hexagonal Pb3Zr5O (space group #193), N substituting for O (N_O), 1/4 substitution by PBEsol → ΔE_sub 1.35 eV
orthorhombic Sc2S2Te(010) (space group #71), film thickness 12.6 Å by MACE-MPA-0 (machine-learned potential) → surface energy σ 0.31 J m-2
LuScO3 (space group Pnma), (100) surface, 8.4 Å film by HSE12 → electron affinity 2.17 eV
cubic PdRhScMg(110) (space group #216), film thickness 8.9 Å by BLYP (remark: doubtful: it includes the strain energy of another functional's geometry) → surface energy σ 1.02 J m-2
KBH4 (space group P42/nmc), (100) surface, 9.3 Å film by PBEsol+D3(BJ) → electron affinity 0.56 eV
tetragonal Al5RhW2 (space group #123), neutral Al-site vacancy (V_Al) (next to 6 Al, 2 Rh and 4 W), 32-atom host supercell, chemical potentials taken from the elemental phases by MS-PBEl (remark: doubtful: it includes the strain energy of another functional's geometry) → defect formation enthalpy ΔHf 2.23 eV
monoclinic Rh6IrFe2(100) (space group #12), film thickness 12.4 Å by r²SCAN (remark: doubtful: it includes the strain energy of another functional's geometry) → surface energy σ 2.32 J m-2
CdI2 (space group R-3m), sheet, 4 layers by r²SCAN+D3(BJ)-ATM → electron effective mass m* 0.54 m₀
cubic double perovskite barium holmium tantalate by PBEsol → unit cell dimension a 8.401 Å
tetragonal magnesium boronitride (space group #123), Ge substituting for B (Ge_B), 1/8 substitution by HSE12s (remark: doubtful) → net spin magnetization integrated over the cell 0.998 μB
Cd2Hg2Se3Te (space group P1), neutral Se vacancy (site 3 of 3), 32-atom cell, from the pure elements by r²SCAN → defect formation enthalpy ΔHf 1.50 eV
La2Sc3 (space group R-3m) by PET-OMat-S (machine-learned potential) (remark: without LO-TO splitting) → highest phonon wavenumber at q = 0 (without LO–TO splitting) 185 cm^-1